Calculated properties

Crystal & Case & Functional & Remark & m_loc(Li), q = 0, PAW-sphere projection [Bohr magnetons] \\
\hline
rutile titania & Li(Ti) & r²SCAN & this charge state isn't settled & 0.00 \\